formula	space group	case	method	mean atomic volume [Å³ per atom]
Zn$_{10}$Be$_3$Te$_{13}$	No. 146	-	r2SCAN+rVV10	26.8
Y2Fe2GaGe3	Amm2	-	DFT-r2SCAN	18.1
Cu$_5$FeAlRh$_5$O$_{13}$	No. 156	-	r2SCAN+U	11.4
TiSn$_2$As$_4$	No. 166	-	r2SCAN+rVV10	21.5
TaFe$_2$Rh	No. 123	-	DFT-r2SCAN	13.7
CdCr$_2$SeS$_3$	No. 44	-	DFT-r2SCAN	20.2
Ba$_3$ScRhBi$_4$	No. 8	-	DFT-r2SCAN	35.1
InAsSe3	C2/m	-	r2SCAN+rVV10	24.9
YCoRu	No. 74	-	DFT-r2SCAN	16.8
V2GeN	P63/mmc	-	DFT-r2SCAN	11.9
Zn$_3$Fe$_2$GeS$_8$	No. 7	-	DFT-HSE06	21.4
Co$_3$Rh$_4$Sb	No. 123	-	DFT-r2SCAN	13.6
RuNF$_2$	No. 51	-	r2SCAN+rVV10	14.4
BaPbCr$_2$O$_5$	No. 123	-	r2SCAN+U	13.7
Y$_2$CuHfO$_6$	No. 123	-	DFT-r2SCAN	13.4
Ba$_2$GaO$_3$	No. 162	-	DFT-r2SCAN	18.5
In$_2$Sn$_2$S$_5$	No. 12	-	r2SCAN+rVV10	22.6
Mn$_2$SBr$_2$	No. 160	-	r2SCAN+rVV10	22.3
Ga$_4$Si	No. 156	-	DFT-r2SCAN	21.6
tetragonal CuMgO₂	#141	-	r2SCAN+U	9.7
TaIr$_2$	No. 71	spin-unpolarized	DFT-r2SCAN	15.3
NaHg2O2	P-1	-	DFT-r2SCAN	18.4
GaHfN	No. 156	-	DFT-r2SCAN	13.8
AgGeSiTe$_4$	No. 57	-	r2SCAN+rVV10	31.8
TiVPt$_2$	No. 139	-	DFT-r2SCAN	14.9
Y$_2$Si	No. 129	-	DFT-r2SCAN	25.4
Al3NbO6	C2/m	-	DFT-r2SCAN	10.2
RuAl$_3$	No. 136	-	DFT-r2SCAN	17.3
Fe$_4$In$_4$Th$_8$As$_3$PO$_{20}$	No. 99	-	DFT-r2SCAN	16.4
Ti3MoN5	C2/m	-	DFT-r2SCAN	10.2
TaC$_2$O$_6$	No. 55	-	r2SCAN+rVV10	16.2
Ge$_2$S$_4$F	No. 63	-	r2SCAN+rVV10	19.2